Calculated properties

SrP (P-62m), element: P, hole: whole by r2SCAN, with a whole hole → first-inflection energy of the phosphorus K absorption edge with a full 1s core hole 2142.2 eV, P K-edge first-peak energy with a full core hole 2142.8 eV, X-ray absorption cross section at the first maximum of the phosphorus K edge in the full-core-hole approximation 0.117 Mb, P K-edge XAS energy at maximum intensity, E_max (FCH) 2148.5 eV